At the PBEsol+D3 level, B1 sodium fluoride (+3% biaxial strain in (111), no Poisson relaxation) shows an energy relative to the unstrained structure of 7.292 meV/atom and a mean in-plane stress σ∥ (positive = tensile) of 2.904 GPa. According to G0W0+BSE, RbScSe2 [P-3m1] (on the lattice of KScSe2) has an index of refraction n at a wavelength of 589 nm accounting for electron-hole attraction of 2.514. According to DFT (LDA), PdPtNi2Te8 [C2/m] (remark: doubtful: it includes the strain energy of another functional's geometry) has a ΔH_mix relative to PtNiTe4 (P2/m) and PdNiTe4 (P2/m) of 0.605 meV/atom. At the r2SCAN+rVV10 level, Lu2ScInO [P4/mmm] (on the lattice of Y2ScInO) shows an average DOS within approximately ±0.2 eV of the Fermi level of 0.777 states/eV per atom. According to DFT-PBEsol, SnPtTe4 (tin platinum telluride) [#74] has a min. optical phonon freq. at Γ (imag. as negative) of 24.96 cm-1. According to DFT-r2SCAN, La3Zn2Sn intermetallic [#123] has a formation enthalpy of -0.49 eV atom⁻¹. According to r2SCAN+D3(BJ), ordered ScSi0.5Ge0.5S3 [#146] (in the unit cell of Sc2SiGeSe6) has a min. optical phonon freq. at Γ (imag. as negative) of 102.5 cm-1. According to HLE17, AlSiTe [#166] has a hole effective mass mh* harmonically averaged over directions of 0.434 m₀. At the DFT-HSE06 level, In3SbSe2 [#71] (P = 0.5 GPa) (remark: without LO-TO splitting) shows a top zone-centre optical mode of 163 cm-1. According to DFT (LDA), Ag4Zn2SnGeS8 [P1] (remark: doubtful: it includes the strain energy of another functional's geometry) has a ΔH_mix relative to Ag2ZnSnS4 (Pc) and Ag2ZnGeS4 (Pc) of 2.328 meV/atom. According to MVS, NbRuNiAl intermetallic [#119] (P = 8 GPa) has an average DOS within approximately ±0.2 eV of the Fermi level of 0.630 states/eV per atom and a mean Fermi velocity ⟨vF⟩ of 2.450 10⁵ m/s. At the HISS level, FrPdH2 (francium palladium hydride) [#63] shows a volume of 23.5 Å³/atom. According to DFT-r2SCAN, Ti3VC2N2 [#99] (remark: doubtful) has an intrinsic resistivity at 300 K of 91.1 micro-ohm cm. At the DFT-HSE06 level, ordered Sc0.5In0.25Al0.25N [#166] shows a calculated energy gap of 2.58 eV. According to DFT-PBEsol, ordered Ga0.8Al0.2P0.6As0.4 [#160] (under biaxial strain of +3% in the (10-10) plane) (remark: without LO-TO splitting) has a top zone-centre optical mode of 406 cm-1. According to DFT-HSE06, Hf3TaAs (hafnium tantalum arsenide) [#221] has a formation enthalpy of 0.30 eV atom⁻¹. At the DFT-r2SCAN level, TaPt intermetallic [#63] shows a volume of 16.6 Å³/atom. According to PET-OMat-S (machine-learned potential), YNi4Si (yttrium nickel silicide) [#65] has a min. optical phonon freq. at Γ (imag. as negative) of 109.3 cm-1. According to optB86b-vdW, Fe2Zn2OTe3 [C222] has a calculated energy gap of 0.00 eV. At the DFT-r2SCAN level, HfTaWMo intermetallic [#6] shows a calculated energy gap of 0.00 eV. According to DFT-PBEsol, HgAsP [R3m] has a polycrystalline shear modulus in the Voigt-Reuss-Hill approximation of 13.14 GPa, an E_Hill of 34.00 GPa, an elastic stiffness c11 of 92.15 GPa, an elastic stiffness c12 of 22.17 GPa, an elastic stiffness c13 of 14.50 GPa and an elastic stiffness c33 of 21.73 GPa. According to DFT-r2SCAN, Sr2CuAl intermetallic [#160] (in the unit cell of Sr2PtAl) has a ⟨dNN⟩ of 2.906 Å and a mean distance between the copper site and the 3 closest atoms of 2.503 Å. According to HSE12s, Pb2SnS3 (lead tin sulfide) [#71] has a volume of 25.8 Å³/atom. At the DFT-r2SCAN level, Cu2InScSe3S [#1] shows a volume of 23.5 Å³/atom.